Computed values

When In0.5Ga0.5As0.1875P0.375Sb0.4375/In0.8125Al0.1875As0.6875P0.3125 on In0.4375Ga0.5625As(001) is calculated with HSE06 with spin–orbit coupling, the theoretical band gap Eg of In0.8125Al0.1875As0.6875P0.3125 is 1.051 eV.